Calculated properties

According to harmonic transition-state theory on rev-vdW-DF2, the reaction N2H4* → 2 NH2* on Ru(10-15) precovered with 1.2 chd per nm² (1.69 nm² cell, chd: 1,3-cyclohexadiene) (remark: this method missed its lab check on clean surfaces' barriers; any barrier to entering the layer is left out) has a log10 of the reactive sticking probability at 300 °C, assuming no blocking by the layer of 0.0.
According to harmonic transition-state theory on rev-vdW-DF2, N2H4* → NH2NH* + H* on Mo(321) precovered with 2.7 CH2CHCH2/nm² (A = 1.11 nm²) (remark: this method missed its lab check on clean surfaces' barriers; any barrier to entering the layer is left out) has a log10 of the reactive sticking probability at 300 °C, assuming no blocking by the layer of 0.0.